{"formula": "a single Cr adatom on TiN(111), with a full layer of O in the places of the next N", "xc": "rev-vdW-DF2", "remark": "the same calculation in r2SCAN+rVV10 missed its lab check on metal adatoms; an idealized termination", "adsorption energy from the free atom (negative if bound) [eV]": -2.546}
{"formula": "monoclinic hafnia", "sg": "P2₁/c", "case": "Nb_Hf-Sc_Hf, charge +1, spin 1/2, about C1 symmetry, nucleus: Nb with 7 O at 1.88 to 2.28 Å, part of the defect, 4.27 Å from the atom with the most spin", "xc": "HSE06", "net spin on the atom (in its Voronoi cell) [electrons]": -0.001, "net d spin on the atom (in its PAW sphere) [electrons]": -0.001}
{"formula": "InAl₃As₄", "sg": "P-43m", "case": "C_In, an ordered alloy", "xc": "DD-RSH-CAM", "distance from the C atom to its nearest neighbour, As (charge +1) [Å]": 2.10, "displacement of the C atom from the lattice site (charge +1) [Å]": 0.04, "distance from the C atom to its nearest neighbour, As (charge 0) [Å]": 2.16, "displacement of the C atom from the lattice site (charge 0) [Å]": 0.02, "distance from the C atom to its nearest neighbour, As (charge -1) [Å]": 2.23, "displacement of the C atom from the lattice site (charge -1) [Å]": 0.01}
{"formula": "otherwise uncovered Si₀.₅Ge₀.₅(001)-2×1, commensurate with the silicon lattice at −2.0% strain", "case": "reaction BCl* → B* + Cl* (decomposition of an adsorbed fragment; the group's Cl moves to a surface Ge atom that is bonded to its site) bridging neighbouring atoms of two dimers in one row (Si and Si), 2.36 nm² cell", "xc": "r2SCAN+rVV10", "remark": "not checked against measurements; a state with two lone dangling bonds may have a lower, spin-polarized form; one random arrangement of the alloy; the reference surface relaxed to a lower form", "reaction energy [eV]": 0.41}
{"formula": "thermal ALD of NiSi on Ni/Si-terminated NiSi(010) (axes b < a < c) from Ni(CH2CHCH2)2, then SiCl4, then H2", "case": "doses: 10 Pa for 2 s then 100 Pa for 10 s then 100 Pa for 10 s, with 5 s purges", "xc": "a mean-field microkinetic model on r2SCAN+rVV10//rev-vdW-DF2 (worse than guessing on published processes)", "remark": "this model missed its lab check; growth from the precursor alone may be false; the precursor already loosens a ligand as it lands; the model has no sink for the precursor's carbon, so any that stays limits growth; saturation is unsure, as dense layers rebuild the surface; no growth of NiSi; that may be false, as this functional puts deposition too far uphill; not yet steady", "net Ni growth per cycle (100 °C) [atoms/nm²]": 0.017, "net Si growth per cycle (100 °C) [atoms/nm²]": 0.00}
{"formula": "adsorbate-free Ir(111)", "case": "I atom (bonded to Ti, and to 3 Ir of the surface) of intact adsorbed TiI4, coverage 0.98 per nm²", "xc": "r2SCAN ΔSCF on r2SCAN+rVV10 geometries", "remark": "not checked against measurements; partly dissociated, with a bond stretched by over 18%; at best metastable, as a reacted form is lower", "core-level I 3d5/2 binding-energy shift (relative to I bonded to Ti in gaseous titanium tetraiodide, after adding the adsorbate-free surface's work function) [eV]": -0.75, "initial-state part of the I 3d5/2 shift (relative to I bonded to Ti in gaseous titanium tetraiodide, after adding the adsorbate-free surface's work function) [eV]": 1.86, "final-state (screening) part of the I 3d5/2 shift (relative to I bonded to Ti in gaseous titanium tetraiodide, after adding the adsorbate-free surface's work function) [eV]": -2.61}
{"formula": "Ge(001)–HfO₂ interface", "case": "added Cl atom (bonded to 1 Ge at 2.11 Å; 0.9 Å into the amorphous HfO2 from the interface) at a Ge dangling bond (backed by two Ge and one O) with added Cl (charge 0; 0.1 Å into the amorphous HfO2 from the interface) in a stack", "xc": "PBEsol ΔSCF on HSE06 geometries", "remark": "atoms' shifts narrowly missed their lab check; one small model of the interface", "core-level Cl 2p3/2 binding energy (from the valence band maximum of Ge, calibrated to one measured line) [eV]": 198.74}
{"formula": "β-Si3N4(0001) with 6.0 NH2 and 6.0 NH per nm²", "case": "band of the Hf-N stretch of NH2 bonded to Hf (mixed with the rock of CH3 bonded to N; 2 modes per cell) at the reacting site before the step N-Hf(NH2)(NMe2)2* + NH3 → N-Hf(NH2)2(NMe2)* + HNMe2 (earlier: Hf(NMe2)4 binds at N-H and loses NMe2 as HNMe2, then NH3 replaces the grafted group's NMe2 with NH2, releasing HNMe2), 1.5 nm² cell", "xc": "PBEsol", "mean length of the stretching bonds [Å]": 2.105}
{"formula": "ZrSiO4", "sg": "I41/amd", "case": "interstitial H, charge 0, spin 1/2, about C1 symmetry, nucleus: O with 1 Si at 1.61 Å and 2 Zr at 2.21 to 2.22 Å, 2.22 Å from the atom with the most spin", "xc": "DD-PBE0 on HSE06 geometries", "remark": "this charge is never the stable one; the sign means little, as η is near 1", "quadrupole coupling eQVzz/h of ¹⁷O [MHz]": -2.70}
{"formula": "reaction Pt(CH2CHCH2)2* → Pt(CH2CHCH2)* + CH2CHCH2* on Si-terminated PtSi(011) (axes b < a < c) precovered with 5.7 I per nm²", "case": "1.58 nm² cell", "xc": "rev-vdW-DF2", "remark": "this method missed its lab check on clean surfaces' barriers; the layer rearranges into a higher form than its reference, and a lower one may exist", "energy of the transition state relative to the gas-phase reactant [eV]": -0.44, "energy of the transition state less that on the clean surface, both relative to the gas [eV]": 2.88}
{"formula": "amorphous SiO2 with 2.1 OSiMe3 and 2.1 OH per nm²", "case": "etch step (*O)3Si(OSi(CH3)3) + HF(g) + HF(g) → (*O)3SiF + HF(g) + Si(CH3)3(OH)(g) (HF replacing OSi(CH3)3, with a second HF as the proton's relay), at the Si that starts bonded to O at 1.59, O at 1.61, O at 1.65 and O at 1.65 Å, whose 1.59 Å bond breaks, 1.45 nm² cell", "xc": "r2SCAN+rVV10", "remark": "one patch of a glass that a learned potential made; one site of one small amorphous model; charges from the smooth valence density", "Bader charge of the reacting Si atom at the transition state [e]": 3.24, "Bader charge of the reacting O atom at the transition state [e]": -1.57}
{"formula": "interstitial Rh atom in organosilicate glass (SiCOH) with 25% CH₂ bridges", "case": "charge 0, mean over cells", "xc": "r2SCAN+rVV10 on r2SCAN geometries", "remark": "not checked against measurements; the glass is a bond-switching model", "barrier to migrate 10 Å from its lowest site [eV]": 1.24}
{"formula": "non-crystalline In–Ga–Zn oxide with [In]:[Ga]:[Zn] = 2:3:1", "case": "O atom (bonded to 2 Ga and 1 Zn at 1.83 to 2.09 Å), defect-free, quenched sample 7", "xc": "HSE06 on r2SCAN geometries", "remark": "such values missed their lab check; a learned potential made the glass", "quadrupole coupling C_Q of ¹⁷O [MHz]": 5.29}
{"formula": "amorphous Ga-Zn oxide (Ga:Zn = 1:2)", "case": "O atom (bonded to 1 Ga and 2 Zn; 3.63 Å from the defect) at an O vacancy (charge 0; the missing O was bonded to 1 Ga and 2 Zn; nearest metals Zn at 1.3 Å, Ga at 1.6 Å, Zn at 2.2 Å, Zn at 3.4 Å and Ga at 3.4 Å)", "xc": "LAK on r2SCAN geometries", "remark": "such values missed their lab check; a learned potential made the glass", "quadrupole coupling C_Q of ¹⁷O [MHz]": 4.64}
{"formula": "gallium arsenide (GaAs)", "case": "Ga_As-Ga_As, charge -1, spin 1/2, about C1 symmetry, nucleus: As with 4 Ga at 2.44 to 2.47 Å, 3.93 Å from the atom with the most spin", "xc": "HSE06", "remark": "sensitive to the k-mesh; the isotropic part lacks core polarization; in a test radical the isotropic part was over 25% off the all-electron value", "isotropic ⁷⁵As hyperfine coupling a [MHz]": 55.3, "axial ⁷⁵As hyperfine coupling b (A∥ = a + 2b) [MHz]": 27.5}
{"formula": "wurtzite-structure AlN containing 4.17 at.% gallium and 4.17 at.% yttrium relative to total cations", "case": "stress-free, one quasi-random Al44Ga2Y2N48 cell, uniform polarization reversal through the layered hexagonal structure", "xc": "r2SCAN", "remark": "the same calculation in r2SCAN+rVV10 missed its lab check; real films switch at far lower fields", "intrinsic coercive field from the path's steepest slope (forward) [MV/cm]": 32.4, "intrinsic coercive field from the path's steepest slope (backward) [MV/cm]": 32.5}